Simulation summary

Ga₅Al₃Sb₈ (P3m1)
functional: DFT-HSE06
theoretical band gap: 0.89 eV

GaPS₂TeSe (P1)
functional: SCAN
theoretical band gap: 1.56 eV